r2SCAN+U gives ZnNiZrO$_4$ in P4$_1$22 a formation enthalpy of -2.43 eV atom⁻¹. r2SCAN+U+rVV10 gives CrRuF8 in P-1 a maximum local moment m$_{max}$ of 2.03 μB, a μ$_{0M}$ of 0.00 T, an absolute value of the spin polarization at E$_F$ of 100 % and a lowest energy among non-FM spin configurations, referenced to FM of -60 meV per magnetic atom. r2SCAN+U predicts that LiFeP$_2$O$_7$ in C2 has a net magnetization of 0.00 μB per atom. PBEsol+DMFT at 600 K with a fixed double counting, paramagnetic gives Co$_{13}$Ga$_3$ in Amm2 a DMFT spectral gap in the paramagnetic state of 0.0 eV, an effective mass enhancement from dynamical mean-field theory of 2.22, a linear specific-heat coefficient γ (DMFT, per f.u.) of 213.5 mJ/(mol K²), a largest instantaneous local magnetic moment along one axis from DMFT of 1.64 μB and a max. long-lived local moment m$_z$ (DMFT, PM phase) of 0.89 μB. r2SCAN gives TaVGe$_2$ in P2$_1$ (spin-paired calculation) a formation enthalpy of -0.26 eV atom⁻¹. r2SCAN+rVV10 gives CoGa$_2$VTe$_6$ in R$\bar{3}$m a net magnetization of 0.00 μB per atom. r2SCAN gives the (301) surface of NiPd2Zn in Fm-3m a surface energy γ of 1.68 J m⁻². r2SCAN predicts that BaCo4N2 in P-1 has a cell volume per atom of 14.3 Å^3/atom. r2SCAN+U gives Ga$_4$VO$_8$ in C2/m a modulus of rigidity of 81 GPa and an E-modulus of 210 GPa. r2SCAN gives HfPtCu in Pnma a density of 15.00 g/cc, a formation energy ΔE$_{cp}$ relative to the most competing phases of 19 meV/atom, a cohesive energy per atom of 6.12 eV atom⁻¹ and a DOS at the Fermi level of 0.32 per eV per atom. PET-OMat, harmonic, on a structure that the potential relaxed and DFT didn't gives Cu$_3$SnO$_5$ in P2$_1$ a lowest Γ-point optical phonon frequency from a machine-learned potential (negative if imaginary) of 8 cm-1, an ω$_{max}$(Γ) (MLIP, no LO-TO splitting) of 699 cm-1, a lowest phonon frequency at cell-doubling wavevectors from a machine-learning potential (negative if imaginary) of 4 cm-1, a MLIP minimum phonon frequency ω$_{min}$ (negative if imaginary, otherwise 0) of 0 cm-1, a maximum phonon frequency (machine-learning potential) of 709 cm-1 and a MLIP-predicted mean phonon wavenumber of 311 cm-1. r2SCAN predicts that Zn$_3$Fe$_4$S$_9$ in P1 has a bulk modulus B$_0$ of 38 GPa.